| Formula | Theory | E − E_start [eV] |
|---|---|---|
| BN: monolayer hexagonal BN with 3 C added and 1 N removed, structure 725dd1 | PBEsol | 2.12 |
| SiO2: α-quartz with 3 Ge and 1 O added, and 3 Si removed, in charge state −2, structure b4fe3c | PBEsol | -0.83 |
| Ru: the Ru(0001) surface with 1 O, 2 Ru and 1 H added, structure 6e605e | r²SCAN | 0.06 |
| Si: silicon with 1 B and 2 Sb added, and 2 Si removed, structure bed5fa | PBEsol | -0.16 |
| SiC: 4H-SiC with 3 H added and 1 Si removed, in charge state +1, structure 7035e7 | PBEsol | -2.40 |
| HfO2: monoclinic HfO2 with 3 O added, in charge state −2, structure e5166b | r²SCAN | -0.13 |
| InP: InP with 1 Si and 2 H added, and 2 In removed, structure 712825 | PBEsol | 0.48 |
| Al2O3: α-Al2O3 with 1 Mg and 2 H added, and 1 Al removed, in charge state +1, structure 8d55ca | r²SCAN | -1.01 |
| In2O3: In2O3 with 2 F and 1 H added, in charge state −1, structure 089a82 | PBEsol | 0.45 |
| WSe2: monolayer WSe2 with 2 O added and 1 Se removed, structure 992b25 | PBEsol | -0.34 |
| Cu: the Cu(100) surface with 1 Cu and 2 Si added, structure 38836c | r²SCAN | -0.94 |
| TiN: the TiN(001) surface with 3 Al added and 1 N removed, structure 70831b | r²SCAN | -0.34 |